Simulation summary

Within r2SCAN, the (10-10) surface of MgHf2Ni4Al (P-3m1) (7.1 Å film) is found to have an electronic density of states near the Fermi level (within about 0.2 eV) of 0.558 states/eV per atom.
Within PBEsol, the (101̄0) face of hexagonal MgYAu₂ (P6₃/mmc, hexagonal) (slab thickness = 8.0 Å) (remark: doubtful) is found to have an electronic density of states near the Fermi level (within about 0.2 eV) of 0.676 states/eV per atom.
A (001)-oriented film of Pt₂Cu (thickness ≈ 11 Å, Pd substituted for the outermost Pt) was studied in PBEsol, where its electronic density of states near the Fermi level (within about 0.2 eV) equals 1.263 states/eV per atom.
The (11-20) surface of V4GaGeC2 (P-6m2) (5.9 Å film) was studied in r2SCAN, where its electronic density of states near the Fermi level (within about 0.2 eV) equals 0.724 states/eV per atom.
Within PBEsol, a (100)-oriented film of SrRhZn (~9 Å thick, indexed on the ordered crystal's axes, outermost Rh replaced by Cu) (remark: doubtful) is found to have an electronic density of states near the Fermi level (within about 0.2 eV) of 0.635 states/eV per atom.
monoclinic ZrTiTe₃ (P2₁/m, monoclinic) was studied in r²SCAN+SOC, where its electronic density of states near the Fermi level (within about 0.2 eV) equals 0.483 states/eV per atom.
The (1 0 0) face of monoclinic NbW₄ (C2/m, monoclinic) (slab thickness = 13.0 Å) was studied in PBEsol, where its electronic density of states near the Fermi level (within about 0.2 eV) equals 0.611 states/eV per atom.
The (0 0 1) face of tetragonal PdCuSn (I4/mmm, tetragonal) (slab thickness = 13.5 Å) was studied in r2SCAN (remark: doubtful), where its electronic density of states near the Fermi level (within about 0.2 eV) equals 0.544 states/eV per atom.
The (100) surface of Ni3Al (Pmmn) (8.1 Å film) was studied in HSE06, where its electronic density of states near the Fermi level (within about 0.2 eV) equals 0.587 states/eV per atom.
Within HISS, PrGeSi (Imma) is found to have an electronic density of states near the Fermi level (within about 0.2 eV) of 0.328 states/eV per atom, a spin polarization near the Fermi level of 4.53 % and a largest local magnetic moment (spin contribution) of 1.993 μ_B.
A (111)-oriented film of CoPt₃ (thickness ≈ 11 Å, Ti substituted for the outermost Co) was studied in LDA, where its electronic density of states near the Fermi level (within about 0.2 eV) equals 1.478 states/eV per atom, its spin polarization near the Fermi level equals -30.55 % and its largest local magnetic moment (spin contribution) equals 1.928 μ_B.
Within SOGGA, the (101̄0) face of trigonal Mn₂Ga₂Sn (P3̄m1, trigonal) (slab thickness = 11.3 Å) is found to have an electronic density of states near the Fermi level (within about 0.2 eV) of 0.740 states/eV per atom, a spin polarization near the Fermi level of -40.01 % and a largest local magnetic moment (spin contribution) of 3.632 μ_B.
A (101)-oriented film of Mg₂Y₃Sc (~14 Å thick ({301} of the parent tetragonal lattice), outermost Mg replaced by In) was studied in r2SCAN, where its electronic density of states near the Fermi level (within about 0.2 eV) equals 1.293 states/eV per atom.
Within HSE06, monoclinic Ti₃Ta₂C₄ (C2/m, monoclinic) is found to have an electronic density of states near the Fermi level (within about 0.2 eV) of 0.245 states/eV per atom.
The (1 0 0) face of orthorhombic AuAg₄In (Cmmm, orthorhombic) (slab thickness = 8.2 Å) was studied in HSE06 (remark: doubtful), where its electronic density of states near the Fermi level (within about 0.2 eV) equals 0.267 states/eV per atom.
Within HSE06, the (1 0 0) face of monoclinic Sr₂CaZn₉ (C2/m, monoclinic) (slab thickness = 13.5 Å) is found to have an electronic density of states near the Fermi level (within about 0.2 eV) of 0.413 states/eV per atom.
Within r2SCAN, the (1 0 0) face of tetragonal Ag₂Al (P4/nmm, tetragonal) (slab thickness = 8.6 Å) is found to have an electronic density of states near the Fermi level (within about 0.2 eV) of 0.332 states/eV per atom.
rhombohedral Sc₂Pd₃Sn₂ (R3m, rhombohedral) was studied in SOGGA, where its electronic density of states near the Fermi level (within about 0.2 eV) equals 0.670 states/eV per atom.
tetragonal LaAu₂ZnGa (I4̄m2, tetragonal) was studied in PBEsol, where its electronic density of states near the Fermi level (within about 0.2 eV) equals 0.624 states/eV per atom.
Within HSE12s, Fe4Pt2Pd3 (C2/m) is found to have an electronic density of states near the Fermi level (within about 0.2 eV) of 0.324 states/eV per atom, a spin polarization near the Fermi level of -36.07 % and a largest local magnetic moment (spin contribution) of 3.616 μ_B.
The (112̄0) face of trigonal Ag₂Al₇ (P3̄1m, trigonal) (slab thickness = 10.2 Å) was studied in r2SCAN, where its electronic density of states near the Fermi level (within about 0.2 eV) equals 0.312 states/eV per atom.
Within WC, the (110) surface of AgInSn (F-43m) (7.0 Å film) is found to have an electronic density of states near the Fermi level (within about 0.2 eV) of 0.650 states/eV per atom.
Within LDA, the (112̄0) face of hexagonal Sc₄GaC₂Bi (P6̄m2, hexagonal) (slab thickness = 6.7 Å) is found to have an electronic density of states near the Fermi level (within about 0.2 eV) of 0.346 states/eV per atom.
The (1 0 0) face of tetragonal MgIrZn₂ (I4̄m2, tetragonal) (slab thickness = 5.6 Å) was studied in LDA (remark: doubtful), where its electronic density of states near the Fermi level (within about 0.2 eV) equals 0.396 states/eV per atom.